DFT results

[ωB97M-V//r²SCAN+rVV10] non-crystalline SiO2 with 4.1 surface OH groups per square nanometer, reaction O-H* + HfCp(NMe2)3 → O-Hf(C5H5)(NMe2)2* + HNMe2 (HfCp(NMe2)3 = (cyclopentadienyl)tris(dimethylamido)hafnium) at a full inhibitor layer of trimethoxy(propyl)silane (bound by Si(nPr)(OMe)3 + H* → SiC5H13O2* + CH4O; 2.8 per nm²), in-plane cell area 1.45 nm² (remark: not checked against measurements; a spectator ligand has slipped on or left its metal; one patch of a glass that a learned potential made; the slab has a lower form): ΔEr for forming the adsorbed products from the non-interacting reactants = 1.86 eV
[PBE0-D3(BJ) on r²SCAN+rVV10 geometries] glassy Si3N4, reaction Si-N + HF → Si-F + H-N of one molecule with one Si-N bond, breaking one 1.63 Å bond, chosen for its low saddle-point energy, between an attacked Si with 4 N ligands and a leaving N linking 2 Si at an angle of 113° (remark: the same calculation in r2SCAN+rVV10 missed its lab check on reaction energies; a learned potential made the glass; the molecule splits at another bond first; the attacked bond doesn't fully break): reaction energy ΔE referenced to the isolated molecule and the bare glass, negative if favorable = -1.01 eV
[r²SCAN+rVV10//rev-vdW-DF2] the reaction CH* → C* + H* on Si-terminated HfSi(210) (axes b < c < a) (remark: not checked against measurements; the surface itself rearranges): ΔE of reaction with adsorbates at infinite separation = 1.17 eV
[rev-vdW-DF2//r²SCAN+rVV10] pristine Ru(0001), reaction HfCl4 → HfCl3* + Cl* at a full inhibitor layer of bis(dimethylamino)dimethylsilane (bound by SiMe2(NMe2)2 → SiC6H17N2* + ½ H2; 1.9 per nm²), in-plane cell area 1.57 nm² (remark: not checked against measurements; the inhibitors move aside, over an unknown barrier): ΔEr for forming the adsorbed products from the non-interacting reactants = -1.10 eV